First-principles data

Q: What does MACE-MPA-0 (machine-learned potential) give for tetragonal Pd-Cu-Al compound PdCu<sub>2</sub>Al<sub>3</sub> (P4/mmm, tetragonal)?
A: The c<sub>44</sub> is 74.82 GPa and the ν<sub>H</sub> is 0.385.